## hexagonal BaTaS3 (P63/mmc)
r2SCAN+SOC results
remark: The undoped crystal's own electrons and holes change the coefficient by 10 μV/K or more up to 10²¹ per cm³ at 300 K, up to 10²¹ at 600 K and up to 10²¹ at 900 K, and the second set's often at heavier doping and lower temperature too. Those values, of which some even have their sign reversed, hang on the overlap, and on giving electrons and holes the same relaxation time. r2SCAN can close a real gap
undoped Seebeck coefficient at 300 K in the density-of-states scattering model: 27 uV/K
undoped Seebeck coefficient at 600 K in the density-of-states scattering model: 57 uV/K
undoped Seebeck coefficient at 900 K in the density-of-states scattering model: 75 uV/K

## monoclinic SrSiN2 (P21/c), at 600 K
r²SCAN results
frequency ω at which the normalized cumulative κL reaches 50%: 126 cm^-1
frequency ω at which the normalized cumulative κL reaches 90%: 663 cm^-1

## 6H-SiC (P63mc), negative charge carriers (e⁻)
HSE06+SOC results
900 K Seebeck coefficient when doped to 1e+18 carriers per cubic centimeter: -678 uV/K
900 K Seebeck coefficient when doped to 1e+19 carriers per cubic centimeter: -480 uV/K
900 K Seebeck coefficient when doped to 1e+20 carriers per cubic centimeter: -283 uV/K

## monoclinic Te2O5 (P21)
r²SCAN results
remark: signs depend on the cell's orientation
EO coefficient r61: 1.19 pm/V
EO coefficient r12: -0.72 pm/V

## tetragonal ZrTiAs (I4/mmm)
r²SCAN results
remark: without LO-TO splitting
highest phonon wavenumber at q = 0 (without LO–TO splitting): 351 cm^-1

## monoclinic CaYAgS3 (C2/m)
r²SCAN results
remark: has imaginary modes; without LO-TO splitting
highest phonon wavenumber at q = 0 (without LO–TO splitting): 323 cm^-1

## rhombohedral IrTe6I3 (R-3c), at 300 K
r2SCAN+rVV10 results
lattice thermal conductivity along the a axis within a single 100 nm grain: 0.39 W/m·K
κL ∥ b (within one 100 nm grain): 0.39 W/m·K
c-axis κph within one 100 nm crystallite: 1.7 W/m·K

## tetragonal Ba3SiS5 (I4/mcm)
r2SCAN+rVV10 results
one-dimensional rms displacement of Ba atoms at 298 K: 0.107 angstrom
one-dimensional rms displacement of Si atoms at 298 K: 0.089 angstrom
one-dimensional rms displacement of S atoms at 298 K: 0.117 angstrom

## monoclinic ordered Ba0.5Sr0.5As3 (Cm)
r2SCAN+rVV10 results
enthalpy of formation: -0.76 eV per atom

## pyroxene-type BiGaO3, at 300 K
r²SCAN results
frequency ω at which the normalized cumulative κL reaches 50%: 47 cm^-1
frequency ω at which the normalized cumulative κL reaches 90%: 255 cm^-1

## rhombohedral MgGe(SO4)3 (R3c)
r²SCAN results
remark: signs depend on the cell's orientation
EO coefficient r33: -0.54 pm/V
EO coefficient r51: -0.52 pm/V
EO coefficient r22: -0.21 pm/V
EO coefficient r13: 0.07 pm/V

## InAl7N8 (Cm), at 300 K
r²SCAN results
frequency ω at which the normalized cumulative κL reaches 50%: 92 cm^-1
frequency ω at which the normalized cumulative κL reaches 90%: 321 cm^-1

## trigonal ZnTiTeO6 (P-31c)
r²SCAN results
αe: 2.92
stabilisation energy of the electron polaron: 185 meV
⟨ħω_LO⟩: 63 meV

## orthorhombic C2H8Cl2MnN4O2 (Iba2)
r2SCAN+rVV10 and HSE06 results
single-crystal elastic constant C11: 36.0 GPa
single-crystal elastic constant C12: 27.4 GPa
single-crystal elastic constant C13: 8.8 GPa
single-crystal elastic constant C22: 49.9 GPa
single-crystal elastic constant C23: 8.2 GPa
single-crystal elastic constant C33: 31.9 GPa

## tetragonal PdCrSnO6 (P42nm)
r²SCAN results
magnetic moment per atom: 0.00 Bohr magnetons per atom

## monoclinic Ag2Al2Te3S (C2), at 300 K
r2SCAN+rVV10 results
κL,a: 0.99 W/m·K
lattice thermal conductivity κl in the b direction: 1.0 W/m·K
lattice thermal conductivity along [001]: 0.97 W/m·K